{"compound": "As2Te3", "system": "sheet", "method": "RPBE+D3", "EA [eV]": 3.6}